Relaxed structures from a DFT study of the ligand transfer F* + Ga(NMe2)3 → NMe2* + GaF(NMe2)2, which hands NMe2 to a top Zn atom (originally bonded to 4 F and 1 O) on fluorinated wurtzite ZnO(10-10), with 11.9 F per nm²

They can include metastable forms and reference structures, such as a clean host or a free molecule. Learned potentials proposed many of the starting structures, and made any amorphous part.

A slab (C6F32GaH18N3O48Zn64, net moment 0.5 μB), relaxed in r2SCAN+rVV10 with the first 72 atoms held:
172
Lattice="12.232 0 0 -5.4269 10.9622 0 0 0 30" pbc="T T F"
F 7.604 2.604 6
F 3.189 5.344 6
F -1.225 8.085 6
F 6.592 10.825 6
F 5.708 0.108 6.566
F 1.293 2.848 6.566
F 9.11 5.589 6.566
F 4.696 8.329 6.566
Zn 0.763 1.065 7.164
Zn 8.58 3.806 7.164
Zn 4.166 6.546 7.164
Zn -0.249 9.287 7.164
Zn 6.806 1.475 7.353
Zn 2.391 4.216 7.353
Zn -2.023 6.957 7.353
Zn 5.794 9.697 7.353
O 2.419 0.333 7.753
O 10.237 3.073 7.753
O 5.822 5.814 7.753
O 1.407 8.554 7.753
F 8.484 0.379 7.923
F 4.069 3.119 7.923
F -0.345 5.86 7.923
F 7.472 8.6 7.923
O 11.643 0.29 8.563
Zn 10.093 1.431 8.645
O 7.228 3.031 8.563
Zn 5.678 4.171 8.645
O 2.813 5.771 8.563
Zn 1.264 6.912 8.645
O -1.601 8.512 8.563
Zn -3.151 9.652 8.645
Zn 3.641 1.34 8.679
Zn -0.774 4.081 8.679
Zn 7.043 6.822 8.679
Zn 2.629 9.562 8.679
F 5.519 0.695 8.988
F 1.105 3.436 8.988
F 8.922 6.176 8.988
F 4.507 8.917 8.988
Zn 12.2 0.006 10.413
Zn 7.785 2.747 10.413
Zn 3.371 5.487 10.413
Zn -1.044 8.228 10.413
O 9.46 1.704 10.505
O 5.045 4.444 10.505
O 0.63 7.185 10.505
O -3.784 9.925 10.505
O 3.331 1.725 10.573
O -1.083 4.466 10.573
O 6.734 7.206 10.573
O 2.319 9.947 10.573
Zn 6.114 0.017 10.766
Zn 1.699 2.757 10.766
Zn -2.716 5.498 10.766
Zn 5.102 8.238 10.766
Zn 9.171 0.023 11.44
Zn 10.832 2.724 11.447
Zn 4.756 2.763 11.44
Zn 0.342 5.504 11.44
Zn 6.417 5.465 11.447
Zn -4.073 8.244 11.44
Zn 2.002 8.205 11.447
Zn -2.412 10.946 11.447
O 0.27 1.677 11.48
O 6.446 1.766 11.519
O 8.087 4.417 11.48
O 2.031 4.507 11.519
O -2.384 7.247 11.519
O 3.673 7.158 11.48
O -0.742 9.898 11.48
O 5.433 9.988 11.519
O 8.61 0.347 13.303
Zn 0.823 1.352 13.343
O 4.241 3.138 13.312
Zn 8.61 4.034 13.32
O 5.906 5.8 13.349
Zn 4.216 6.826 13.338
O 1.457 8.479 13.335
O 7.708 8.617 13.327
Zn -0.215 9.528 13.346
Zn 6.034 9.639 13.35
O 2.491 0.294 13.357
Zn 6.962 1.407 13.368
O 10.302 3.02 13.35
Zn 2.564 4.171 13.369
O -0.181 5.824 13.367
Zn -1.828 6.917 13.381
Zn 3.918 1.387 14.044
Zn 7.372 6.854 14.034
Zn 2.887 9.557 14.041
Zn -0.54 4.103 14.144
O 5.548 0.33 14.226
O 1.136 3.108 14.237
O 8.992 5.768 14.192
O 4.571 8.598 14.169
O 11.698 0.347 14.331
Zn 9.992 1.31 14.306
O 7.231 3.083 14.318
O 2.878 5.821 14.346
Zn 5.565 4.137 14.396
Zn 1.176 6.829 14.43
O -1.507 8.54 14.408
Zn -3.182 9.58 14.452
F 6.777 7.57 15.81
F 3.363 2.06 15.859
F 2.189 9.943 15.895
Zn 4.942 8.284 16.045
O 9.317 1.572 16.125
Zn 1.513 2.814 16.121
F -1.25 4.317 16.14
Zn 9.197 5.396 16.074
Zn 0.357 10.872 16.089
Zn 0.147 0.145 16.165
Zn 7.797 2.784 16.159
Zn 3.559 5.623 16.186
O 5.074 4.413 16.278
O 0.702 7.128 16.3
Zn -0.95 8.165 16.345
O -3.767 9.954 16.294
F -2.798 7.286 16.517
F 6.247 1.688 16.891
F 5.335 10.046 16.916
O 0.24 1.824 17.032
F 2.042 4.503 17.007
O 3.729 7.299 17.001
O 8.094 4.37 17.139
Zn 10.718 2.479 17.204
O -0.746 9.866 17.155
Zn 2.126 8.259 17.398
Zn 7.99 8.354 17.443
Zn 9.096 0.196 17.495
Zn 4.607 2.841 17.458
Zn 6.409 5.158 17.641
Zn -2.407 10.632 17.674
Zn 0.58 5.891 17.807
F 6.913 6.948 18.241
F 3.509 1.472 18.298
F -1.23 6.962 18.411
F 2.622 9.91 18.384
F 9.864 1.527 18.696
F 5.433 3.947 18.835
F -3.409 9.412 18.845
H -1.623 4.03 18.926
F 1.516 7.255 18.918
H -0.183 2.946 19.11
H 8.872 5.299 19.237
C -0.723 3.809 19.515
N 0.161 4.982 19.541
H 1.868 3.753 19.789
H 2.095 5.452 20.246
Ga -0.841 6.547 20.224
C 1.397 4.619 20.265
C 8.699 5.36 20.311
H -0.63 9.853 20.43
H -1.079 3.529 20.512
H 7.721 5.839 20.461
H 8.617 4.333 20.701
H 1.706 8.869 20.837
N -2.5 6.117 20.964
H -2.012 8.924 21.024
N -0.159 7.953 21.227
C -0.962 9.155 21.217
H 1.175 4.351 21.305
H 1.791 7.276 21.595
C 1.22 8.202 21.562
H -0.878 9.684 22.175
C -2.785 6.388 22.35
H 8.471 6.882 22.454
H 1.278 8.683 22.548
H -2.013 7.026 22.781
H 9.401 5.464 22.949

A slab (C6F32GaH18N3O48Zn64), relaxed in r2SCAN+rVV10 with the first 72 atoms held:
172
Lattice="12.232 0 0 -5.4269 10.9622 0 0 0 30" pbc="T T F"
F 7.604 2.604 6
F 3.189 5.344 6
F -1.225 8.085 6
F 6.592 10.825 6
F 5.708 0.108 6.566
F 1.293 2.848 6.566
F 9.11 5.589 6.566
F 4.696 8.329 6.566
Zn 0.763 1.065 7.164
Zn 8.58 3.806 7.164
Zn 4.166 6.546 7.164
Zn -0.249 9.287 7.164
Zn 6.806 1.475 7.353
Zn 2.391 4.216 7.353
Zn -2.023 6.957 7.353
Zn 5.794 9.697 7.353
O 2.419 0.333 7.753
O 10.237 3.073 7.753
O 5.822 5.814 7.753
O 1.407 8.554 7.753
F 8.484 0.379 7.923
F 4.069 3.119 7.923
F -0.345 5.86 7.923
F 7.472 8.6 7.923
O 11.643 0.29 8.563
Zn 10.093 1.431 8.645
O 7.228 3.031 8.563
Zn 5.678 4.171 8.645
O 2.813 5.771 8.563
Zn 1.264 6.912 8.645
O -1.601 8.512 8.563
Zn -3.151 9.652 8.645
Zn 3.641 1.34 8.679
Zn -0.774 4.081 8.679
Zn 7.043 6.822 8.679
Zn 2.629 9.562 8.679
F 5.519 0.695 8.988
F 1.105 3.436 8.988
F 8.922 6.176 8.988
F 4.507 8.917 8.988
Zn 12.2 0.006 10.413
Zn 7.785 2.747 10.413
Zn 3.371 5.487 10.413
Zn -1.044 8.228 10.413
O 9.46 1.704 10.505
O 5.045 4.444 10.505
O 0.63 7.185 10.505
O -3.784 9.925 10.505
O 3.331 1.725 10.573
O -1.083 4.466 10.573
O 6.734 7.206 10.573
O 2.319 9.947 10.573
Zn 6.114 0.017 10.766
Zn 1.699 2.757 10.766
Zn -2.716 5.498 10.766
Zn 5.102 8.238 10.766
Zn 9.171 0.023 11.44
Zn 10.832 2.724 11.447
Zn 4.756 2.763 11.44
Zn 0.342 5.504 11.44
Zn 6.417 5.465 11.447
Zn -4.073 8.244 11.44
Zn 2.002 8.205 11.447
Zn -2.412 10.946 11.447
O 0.27 1.677 11.48
O 6.446 1.766 11.519
O 8.087 4.417 11.48
O 2.031 4.507 11.519
O -2.384 7.247 11.519
O 3.673 7.158 11.48
O -0.742 9.898 11.48
O 5.433 9.988 11.519
O 8.636 0.348 13.334
Zn 0.815 1.315 13.331
O 10.263 2.996 13.293
O 4.267 3.155 13.311
O -0.178 5.846 13.337
O 5.891 5.804 13.348
Zn 4.207 6.838 13.349
O 1.443 8.462 13.344
O 7.671 8.618 13.322
Zn -0.215 9.535 13.345
O 2.498 0.286 13.351
Zn 6.994 1.428 13.366
Zn 8.624 4.088 13.353
Zn 2.598 4.187 13.364
Zn -1.849 6.893 13.38
Zn 5.99 9.64 13.374
Zn 3.92 1.399 14.018
Zn -0.498 4.059 13.972
Zn 7.335 6.866 14.068
Zn 2.869 9.56 14.052
O 5.553 0.348 14.189
O 1.173 3.082 14.167
O 4.548 8.589 14.232
O 11.692 0.345 14.344
O 7.258 3.091 14.335
O 8.964 5.826 14.254
Zn 9.999 1.353 14.381
Zn 5.591 4.142 14.42
O 2.855 5.843 14.352
O -1.54 8.538 14.382
Zn -3.219 9.585 14.437
Zn 1.143 6.817 14.465
F -1.35 4.251 15.72
F 3.373 2.066 15.83
F 6.734 7.552 15.859
F 2.039 9.834 15.87
Zn 5.772 0.006 16.074
Zn 1.491 2.766 16.053
Zn 4.881 8.277 16.13
Zn 0.13 0.161 16.194
O 9.437 1.662 16.225
Zn 7.887 2.814 16.176
Zn 9.314 5.423 16.153
Zn 3.517 5.643 16.197
O 5.043 4.464 16.278
Zn -0.921 8.248 16.251
O -3.792 9.918 16.282
O 0.613 7.059 16.374
F 6.262 1.751 16.865
F 1.972 4.49 16.901
F -2.566 7.223 16.901
O 0.249 1.835 17.042
F 5.393 10.01 16.966
O 8.067 4.435 17.101
O 3.593 7.319 17.055
O -0.796 9.933 17.072
Zn 10.837 2.754 17.396
Zn 4.612 2.877 17.44
Zn 2.013 8.336 17.379
Zn 8.005 8.348 17.458
Zn 9.305 0.337 17.625
Zn 6.418 5.187 17.651
Zn -2.44 10.678 17.653
Zn 0.501 5.722 17.795
F -1.077 4.576 18.076
F 3.526 1.502 18.267
F 6.921 6.974 18.291
F 2.805 9.959 18.307
F 10.049 1.64 18.821
F 5.416 3.987 18.83
F -3.418 9.472 18.841
F 0.831 8.168 18.923
H 3.055 6.353 19.212
H 2.975 4.583 19.292
C 2.608 5.51 19.742
N 1.128 5.559 19.68
H -1.952 5.792 19.711
H -2.944 7.258 19.792
H 0.933 3.449 19.865
H 3.018 8.723 20.341
H -0.478 4.371 20.408
C 0.608 4.361 20.377
C -2.321 6.569 20.379
Ga 0.527 7.213 20.555
H 2.953 5.532 20.781
N -1.244 7.272 21.037
H -2.986 6.094 21.115
H -2.289 9.099 21.218
H 0.992 4.334 21.403
C 2.967 8.527 21.411
H 3.815 7.88 21.69
N 1.698 7.947 21.773
C -1.722 8.384 21.831
H 3.115 9.487 21.927
H -0.891 8.917 22.294
H -2.395 8.031 22.626
C 1.544 7.732 23.19
H 0.57 7.295 23.414
H 2.316 7.056 23.591
H 1.631 8.677 23.745

A slab (C6F32GaH18N3O48Zn64, net moment 0.4 μB), relaxed in r2SCAN+rVV10 with the first 72 atoms held:
172
Lattice="12.232 0 0 -5.4269 10.9622 0 0 0 30" pbc="T T F"
F 7.604 2.604 6
F 3.189 5.344 6
F -1.225 8.085 6
F 6.592 10.825 6
F 5.708 0.108 6.566
F 1.293 2.848 6.566
F 9.11 5.589 6.566
F 4.696 8.329 6.566
Zn 0.763 1.065 7.164
Zn 8.58 3.806 7.164
Zn 4.166 6.546 7.164
Zn -0.249 9.287 7.164
Zn 6.806 1.475 7.353
Zn 2.391 4.216 7.353
Zn -2.023 6.957 7.353
Zn 5.794 9.697 7.353
O 2.419 0.333 7.753
O 10.237 3.073 7.753
O 5.822 5.814 7.753
O 1.407 8.554 7.753
F 8.484 0.379 7.923
F 4.069 3.119 7.923
F -0.345 5.86 7.923
F 7.472 8.6 7.923
O 11.643 0.29 8.563
Zn 10.093 1.431 8.645
O 7.228 3.031 8.563
Zn 5.678 4.171 8.645
O 2.813 5.771 8.563
Zn 1.264 6.912 8.645
O -1.601 8.512 8.563
Zn -3.151 9.652 8.645
Zn 3.641 1.34 8.679
Zn -0.774 4.081 8.679
Zn 7.043 6.822 8.679
Zn 2.629 9.562 8.679
F 5.519 0.695 8.988
F 1.105 3.436 8.988
F 8.922 6.176 8.988
F 4.507 8.917 8.988
Zn 12.2 0.006 10.413
Zn 7.785 2.747 10.413
Zn 3.371 5.487 10.413
Zn -1.044 8.228 10.413
O 9.46 1.704 10.505
O 5.045 4.444 10.505
O 0.63 7.185 10.505
O -3.784 9.925 10.505
O 3.331 1.725 10.573
O -1.083 4.466 10.573
O 6.734 7.206 10.573
O 2.319 9.947 10.573
Zn 6.114 0.017 10.766
Zn 1.699 2.757 10.766
Zn -2.716 5.498 10.766
Zn 5.102 8.238 10.766
Zn 9.171 0.023 11.44
Zn 10.832 2.724 11.447
Zn 4.756 2.763 11.44
Zn 0.342 5.504 11.44
Zn 6.417 5.465 11.447
Zn -4.073 8.244 11.44
Zn 2.002 8.205 11.447
Zn -2.412 10.946 11.447
O 0.27 1.677 11.48
O 6.446 1.766 11.519
O 8.087 4.417 11.48
O 2.031 4.507 11.519
O -2.384 7.247 11.519
O 3.673 7.158 11.48
O -0.742 9.898 11.48
O 5.433 9.988 11.519
O 8.638 0.348 13.335
Zn 0.816 1.313 13.33
O 10.264 2.998 13.296
O 4.267 3.155 13.312
O -0.177 5.846 13.338
O 5.892 5.804 13.349
Zn 4.208 6.837 13.348
O 1.445 8.463 13.346
O 7.672 8.619 13.323
Zn -0.215 9.534 13.343
O 2.499 0.285 13.352
Zn 6.995 1.426 13.365
Zn 8.623 4.087 13.351
Zn 2.598 4.187 13.363
Zn -1.848 6.892 13.379
Zn 5.991 9.639 13.373
Zn 3.922 1.398 14.016
Zn -0.496 4.058 13.974
Zn 7.335 6.867 14.067
Zn 2.87 9.56 14.052
O 5.555 0.346 14.189
O 1.175 3.08 14.167
O 4.55 8.588 14.233
O 11.694 0.344 14.345
O 7.259 3.089 14.336
O 8.964 5.826 14.253
Zn 10.001 1.352 14.38
Zn 5.592 4.14 14.42
O 2.856 5.843 14.352
O -1.538 8.537 14.384
Zn -3.217 9.585 14.437
Zn 1.144 6.816 14.463
F -1.329 4.272 15.73
F 3.378 2.057 15.834
F 6.739 7.554 15.862
F 2.047 9.838 15.874
Zn 1.494 2.757 16.05
Zn 5.773 0.003 16.072
Zn 9.312 5.421 16.146
Zn 4.883 8.277 16.129
Zn 0.133 0.159 16.193
O 9.442 1.662 16.226
Zn 7.888 2.81 16.176
Zn 3.523 5.642 16.193
O 5.046 4.46 16.28
Zn -0.921 8.249 16.251
O -3.787 9.919 16.285
O 0.617 7.061 16.378
F 6.265 1.748 16.869
F 1.978 4.485 16.896
F -2.56 7.218 16.905
O 0.253 1.832 17.045
F 5.397 10.007 16.969
O 8.075 4.43 17.105
O 3.597 7.316 17.056
O -0.79 9.932 17.079
Zn 10.838 2.749 17.396
Zn 4.612 2.871 17.441
Zn 2.015 8.333 17.375
Zn 8.01 8.345 17.456
Zn 9.307 0.332 17.622
Zn 6.424 5.181 17.649
Zn -2.437 10.679 17.654
Zn 0.507 5.707 17.782
F -1.065 4.564 18.091
F 3.515 1.507 18.278
F 6.932 6.967 18.294
F 2.814 9.95 18.311
F 10.048 1.635 18.822
F 5.422 3.979 18.83
F -3.406 9.46 18.843
F 0.846 8.162 18.937
H 3.067 6.361 19.19
H 3.006 4.59 19.266
N 1.151 5.543 19.668
C 2.632 5.511 19.721
H -1.943 5.765 19.72
H 0.964 3.428 19.801
H -2.939 7.23 19.807
C 0.653 4.325 20.347
H 3.017 8.728 20.348
H -0.432 4.332 20.409
C -2.309 6.543 20.389
Ga 0.543 7.187 20.547
H 2.982 5.532 20.758
N -1.23 7.251 21.038
H -2.967 6.069 21.133
H -2.273 9.077 21.213
H 1.07 4.267 21.358
C 2.967 8.526 21.417
H 3.822 7.888 21.694
N 1.706 7.926 21.775
C -1.703 8.366 21.829
H 3.102 9.484 21.939
H -0.87 8.901 22.286
H -2.375 8.017 22.626
C 1.549 7.714 23.191
H 0.573 7.278 23.413
H 2.319 7.037 23.594
H 1.637 8.66 23.745

A slab (C6F32GaH18N3O48Zn64), relaxed in r2SCAN+rVV10 with the first 72 atoms held:
172
Lattice="12.232 0 0 -5.4269 10.9622 0 0 0 30" pbc="T T F"
F 7.604 2.604 6
F 3.189 5.344 6
F -1.225 8.085 6
F 6.592 10.825 6
F 5.708 0.108 6.566
F 1.293 2.848 6.566
F 9.11 5.589 6.566
F 4.696 8.329 6.566
Zn 0.763 1.065 7.164
Zn 8.58 3.806 7.164
Zn 4.166 6.546 7.164
Zn -0.249 9.287 7.164
Zn 6.806 1.475 7.353
Zn 2.391 4.216 7.353
Zn -2.023 6.957 7.353
Zn 5.794 9.697 7.353
O 2.419 0.333 7.753
O 10.237 3.073 7.753
O 5.822 5.814 7.753
O 1.407 8.554 7.753
F 8.484 0.379 7.923
F 4.069 3.119 7.923
F -0.345 5.86 7.923
F 7.472 8.6 7.923
O 11.643 0.29 8.563
Zn 10.093 1.431 8.645
O 7.228 3.031 8.563
Zn 5.678 4.171 8.645
O 2.813 5.771 8.563
Zn 1.264 6.912 8.645
O -1.601 8.512 8.563
Zn -3.151 9.652 8.645
Zn 3.641 1.34 8.679
Zn -0.774 4.081 8.679
Zn 7.043 6.822 8.679
Zn 2.629 9.562 8.679
F 5.519 0.695 8.988
F 1.105 3.436 8.988
F 8.922 6.176 8.988
F 4.507 8.917 8.988
Zn 12.2 0.006 10.413
Zn 7.785 2.747 10.413
Zn 3.371 5.487 10.413
Zn -1.044 8.228 10.413
O 9.46 1.704 10.505
O 5.045 4.444 10.505
O 0.63 7.185 10.505
O -3.784 9.925 10.505
O 3.331 1.725 10.573
O -1.083 4.466 10.573
O 6.734 7.206 10.573
O 2.319 9.947 10.573
Zn 6.114 0.017 10.766
Zn 1.699 2.757 10.766
Zn -2.716 5.498 10.766
Zn 5.102 8.238 10.766
Zn 9.171 0.023 11.44
Zn 10.832 2.724 11.447
Zn 4.756 2.763 11.44
Zn 0.342 5.504 11.44
Zn 6.417 5.465 11.447
Zn -4.073 8.244 11.44
Zn 2.002 8.205 11.447
Zn -2.412 10.946 11.447
O 0.27 1.677 11.48
O 6.446 1.766 11.519
O 8.087 4.417 11.48
O 2.031 4.507 11.519
O -2.384 7.247 11.519
O 3.673 7.158 11.48
O -0.742 9.898 11.48
O 5.433 9.988 11.519
O 2.483 0.321 13.342
O 8.631 0.35 13.293
Zn 0.797 1.345 13.349
O 4.247 3.132 13.32
Zn 8.611 4.056 13.346
O -0.176 5.844 13.312
O 5.9 5.771 13.347
Zn 4.222 6.806 13.333
O 1.46 8.528 13.299
O 7.643 8.612 13.309
Zn -0.207 9.573 13.345
Zn 6.99 1.425 13.387
O 10.299 3.015 13.361
Zn 2.561 4.138 13.382
Zn -1.834 6.898 13.368
Zn 5.975 9.651 13.381
Zn 7.345 6.849 14.037
Zn 3.921 1.385 14.08
Zn -0.531 4.119 14.101
Zn 2.89 9.584 14.074
O 5.559 0.349 14.238
O 8.982 5.808 14.217
O 4.55 8.562 14.205
O 1.117 3.083 14.27
O 2.865 5.814 14.322
Zn 1.197 6.86 14.326
O -1.587 8.58 14.3
O 11.698 0.352 14.377
Zn 9.973 1.328 14.402
O 7.271 3.084 14.359
Zn 5.595 4.103 14.43
Zn -3.262 9.613 14.401
F 6.752 7.458 15.844
F 3.316 2.056 15.871
F -1.046 4.8 15.933
F 2.119 9.828 15.884
O 9.193 1.348 16.14
Zn 1.424 2.726 16.148
Zn 9.272 5.432 16.107
O 0.646 7.263 16.136
Zn 4.87 8.14 16.077
Zn -0.957 8.338 16.14
Zn 0.444 10.935 16.131
Zn 0.062 0.099 16.231
Zn 7.961 2.756 16.229
Zn 3.506 5.571 16.176
O 5.04 4.414 16.289
O -3.803 9.895 16.253
F 1.866 4.533 16.84
F 6.262 1.742 16.899
F -2.543 7.231 16.853
F 5.398 9.854 16.898
O 8.094 4.416 17.086
O 3.634 7.212 17.076
O -0.785 9.938 17.089
O 0.44 1.64 17.284
Zn 0.304 5.79 17.308
Zn 8.013 8.335 17.44
Zn 9.166 0.052 17.488
Zn 4.635 2.843 17.486
Zn 1.996 8.124 17.486
Zn 6.426 5.168 17.623
Zn -2.459 10.67 17.618
F 3.608 1.424 18.302
F 7.002 6.925 18.283
F 2.603 9.772 18.36
F -0.494 4.511 18.483
F 0.95 7.002 18.726
Zn -0.523 2.106 18.789
F 5.528 3.936 18.839
F -3.473 9.5 18.82
F 10.283 0.774 18.877
H 2.852 3.758 18.975
H -2.524 5.875 19.505
H -1.679 7.438 19.52
H 1.845 2.586 19.837
H 9.514 3.594 19.77
H 3.123 6.007 19.846
C 2.484 3.462 19.98
C -2.087 6.636 20.156
Ga -0.02 4.703 20.42
N -0.85 2.919 20.536
H 3.366 3.14 20.545
N 1.797 4.547 20.625
H 9.426 2.113 20.737
C 9.909 3.088 20.654
H -2.902 7.079 20.742
C 2.671 5.69 20.799
N -1.081 6.069 21.033
H 2.129 6.543 21.203
H -0.015 7.886 21.348
H 9.672 3.694 21.532
H 3.493 5.438 21.482
H 11.408 1.116 21.652
H 0.712 2.016 21.65
C -0.373 2.112 21.676
C -0.508 7.074 21.905
H -1.295 7.53 22.519
H -0.651 2.59 22.622
H 0.223 6.629 22.584

A slab (C6F32GaH18N3O48Zn64), relaxed in r2SCAN+rVV10 with the first 72 atoms held:
172
Lattice="12.232 0 0 -5.4269 10.9622 0 0 0 30" pbc="T T F"
F 7.604 2.604 6
F 3.189 5.344 6
F -1.225 8.085 6
F 6.592 10.825 6
F 5.708 0.108 6.566
F 1.293 2.848 6.566
F 9.11 5.589 6.566
F 4.696 8.329 6.566
Zn 0.763 1.065 7.164
Zn 8.58 3.806 7.164
Zn 4.166 6.546 7.164
Zn -0.249 9.287 7.164
Zn 6.806 1.475 7.353
Zn 2.391 4.216 7.353
Zn -2.023 6.957 7.353
Zn 5.794 9.697 7.353
O 2.419 0.333 7.753
O 10.237 3.073 7.753
O 5.822 5.814 7.753
O 1.407 8.554 7.753
F 8.484 0.379 7.923
F 4.069 3.119 7.923
F -0.345 5.86 7.923
F 7.472 8.6 7.923
O 11.643 0.29 8.563
Zn 10.093 1.431 8.645
O 7.228 3.031 8.563
Zn 5.678 4.171 8.645
O 2.813 5.771 8.563
Zn 1.264 6.912 8.645
O -1.601 8.512 8.563
Zn -3.151 9.652 8.645
Zn 3.641 1.34 8.679
Zn -0.774 4.081 8.679
Zn 7.043 6.822 8.679
Zn 2.629 9.562 8.679
F 5.519 0.695 8.988
F 1.105 3.436 8.988
F 8.922 6.176 8.988
F 4.507 8.917 8.988
Zn 12.2 0.006 10.413
Zn 7.785 2.747 10.413
Zn 3.371 5.487 10.413
Zn -1.044 8.228 10.413
O 9.46 1.704 10.505
O 5.045 4.444 10.505
O 0.63 7.185 10.505
O -3.784 9.925 10.505
O 3.331 1.725 10.573
O -1.083 4.466 10.573
O 6.734 7.206 10.573
O 2.319 9.947 10.573
Zn 6.114 0.017 10.766
Zn 1.699 2.757 10.766
Zn -2.716 5.498 10.766
Zn 5.102 8.238 10.766
Zn 9.171 0.023 11.44
Zn 10.832 2.724 11.447
Zn 4.756 2.763 11.44
Zn 0.342 5.504 11.44
Zn 6.417 5.465 11.447
Zn -4.073 8.244 11.44
Zn 2.002 8.205 11.447
Zn -2.412 10.946 11.447
O 0.27 1.677 11.48
O 6.446 1.766 11.519
O 8.087 4.417 11.48
O 2.031 4.507 11.519
O -2.384 7.247 11.519
O 3.673 7.158 11.48
O -0.742 9.898 11.48
O 5.433 9.988 11.519
O 8.669 0.386 13.323
O 4.251 3.135 13.307
Zn 8.638 4.012 13.312
O 5.875 5.801 13.318
O -0.168 5.852 13.32
Zn 4.197 6.837 13.344
O 1.467 8.527 13.343
O 7.669 8.618 13.334
Zn -0.22 9.554 13.34
O 2.478 0.273 13.364
Zn 0.802 1.328 13.355
Zn 6.984 1.395 13.371
O 10.333 3.009 13.358
Zn 2.575 4.162 13.373
Zn -1.833 6.902 13.375
Zn 5.981 9.628 13.372
Zn 3.902 1.382 14.03
Zn -0.438 4.08 14.05
Zn 7.347 6.84 13.997
O 8.963 5.778 14.138
Zn 2.883 9.61 14.085
O 5.541 0.342 14.221
O 4.535 8.581 14.233
O 1.199 3.054 14.253
O 7.257 3.07 14.326
O 2.836 5.841 14.319
O -1.568 8.575 14.343
O 11.704 0.312 14.364
Zn 10.026 1.342 14.428
Zn 5.597 4.133 14.361
Zn 1.152 6.864 14.41
Zn -3.252 9.598 14.494
F -1.057 4.682 15.849
F 6.692 7.397 15.812
F 3.438 2.009 15.866
F 2.231 10.257 15.872
Zn 9.277 5.301 15.987
Zn 4.842 8.203 16.118
Zn 0.326 10.946 16.112
Zn 0.128 0.047 16.22
Zn 1.561 2.698 16.177
Zn 7.863 2.773 16.171
O 5.065 4.531 16.197
Zn 3.464 5.618 16.164
Zn -0.964 8.305 16.205
O 9.417 1.642 16.27
O 0.595 7.167 16.263
O -3.815 9.799 16.4
F -2.538 7.103 16.611
F 6.207 1.77 16.883
F 1.863 4.542 16.856
F 5.28 9.965 16.913
O 0.203 1.754 16.993
O 8.085 4.414 17.067
O 3.609 7.242 17.088
O -0.838 9.949 17.14
Zn 8.007 8.105 17.323
Zn 4.668 3.018 17.375
Zn 9.034 0.098 17.478
Zn 0.179 5.604 17.452
Zn 10.781 2.484 17.582
Zn 6.438 5.243 17.553
Zn 1.938 7.966 17.632
Zn -2.453 10.283 18.066
F 3.116 2.35 18.283
F -0.856 4.215 18.301
F 6.766 6.989 18.281
F 2.501 9.728 18.315
F -2.985 8.486 18.727
F 9.912 1.223 18.813
F 5.536 4.042 18.785
F 0.945 6.776 18.819
H 0.573 0.903 19.002
H 5.374 0.07 19.199
H 6.718 1.196 19.453
H -4.945 10.141 19.453
C 0.881 0.16 19.738
N 2.362 0.105 19.813
C 5.871 0.694 19.948
H 2.038 4.963 19.902
Ga 3.18 1.825 20.17
H 3.717 4.552 20.299
N 4.973 1.653 20.538
H 6.31 0.021 20.701
H 0.445 0.413 20.707
C 2.692 4.532 20.675
H 0.191 3.337 20.767
H -3.149 9.189 20.81
C -2.684 10.165 20.934
H 6.42 3.102 21.023
N 2.299 3.184 21.04
H -1.602 10.037 20.964
C 5.628 2.51 21.499
C 0.946 3.118 21.54
H 2.631 5.199 21.546
H -3.01 10.599 21.886
H 0.731 2.136 21.962
H 4.911 3.193 21.955
H 6.091 1.919 22.303
H 0.808 3.857 22.339
